Simulation summary

When ordered Zr0.75Hf0.25O2 (space group Pmm2, no. 25) (under +3% shear between [100] and [010]) is calculated with r2SCAN, the CBM effective mass is 0.85 m₀.

We ran LDA on A15 Nb3Sb (remark: doubtful: it includes the strain energy of another functional's geometry) and found that its ΔEf is -0.28 eV/atom.

We ran PBEsol on Na2SrCdSb2 (space group P-4m2, no. 115) (remark: doubtful) and found that its mh* (harmonic average over directions) is 1.688 m₀.

When IrRh7 (space group Fm-3m, no. 225) is calculated with GFN1-xTB (tight binding), the atomic volume is 14.3 Å3/atom.

When ZnHF (space group Pmn21, no. 31) is calculated with r2SCAN, the mh* (harmonic average over directions) is 0.583 m₀ and the median energy of optical transitions is 6.833 eV.

We ran r2SCAN+SOC on Sr2PtCu (space group P63/mmc) (+3% biaxial strain in the (0001) plane) and found that its atomic volume is 33.6 Å3/atom.

When NbVO5 (space group P4/nmm, no. 129) (under uniaxial strain of +1% in the [001] direction) is calculated with PBEsol (remark: doubtful), the CBM effective mass is 0.92 m₀.

We ran SevenNet-0 (machine-learned potential) on CsKSe (space group P4/nmm, no. 129) and found that its arithmetic mean of the Voigt and Reuss shear moduli is 5.64 GPa, its Young's modulus (Voigt–Reuss–Hill average) is 14.87 GPa, its elastic constant C11 is 18.59 GPa, its elastic constant C12 is 8.25 GPa, its elastic constant C13 is 11.15 GPa and its elastic constant C33 is 30.29 GPa.

When gamma-TeO2 (space group P212121) is calculated with PBEsol, the threshold energy for strong absorption (10 per micrometer) is 3.270 eV, the spectral reflectance at 589 nm is 20.26 %, the refractive index n (λ = 589 nm) is 2.637, the imaginary part of the refractive index at 589 nm is 0.000, the refractive index n (λ = 193 nm) is 2.014 and the imaginary part of the refractive index at 193 nm is 1.703. Measurements on TeO2 (phase not stated) find a refractive index of 2.35 (visible).

We ran HSE12s on alpha′-CoFe (uniaxially strained by +1.6% along [001], zero transverse strain) and found that its magnetic moment is 2.50 μB/atom. In the lab, unstrained CoFe (Pm-3m) shows a saturation moment per atom of 2.5 μB (0 K).

When Li5MnPt6 (space group Immm, no. 71) is calculated with SevenNet-0 (machine-learned potential) (remark: not the ground state), the atomic volume is 14.2 Å3/atom.

When Cd5SSeTe3 (space group Cm) is calculated with HSE06, the cell length a is 23.37 angstrom, the unit-cell edge length b is 4.484 angstrom, the unit-cell parameter c is 6.307 angstrom, the density is 5.509 g/cm³, the average distance from each atom to its closest neighbor is 2.692 angstrom and the lattice angle β of the conventional cell is 105.6 degrees.

When Mn2Rh5Cu (space group I4/mmm, no. 139) (at a pressure of 8 GPa) is calculated with r2SCAN (remark: not the ground state), the magnetic moment is 0.05 μB/atom.

When InSH (space group P-6m2, no. 187) is calculated with r2SCAN, the calculated electronic band gap is 0.00 eV.

When Y4CoNi3Sn2 (space group Cm, no. 8) (ε_biax = -1.5% in the (010) plane) is calculated with r2SCAN, the largest Sn–ligand distance in the first coordination shell is 2.727 angstrom and the strain perpendicular to the (010) plane is 1.728 %.

We ran r2SCAN on BaCaY4O8 (space group F-43m, no. 216) and found that its bulk elastic modulus is 115 GPa.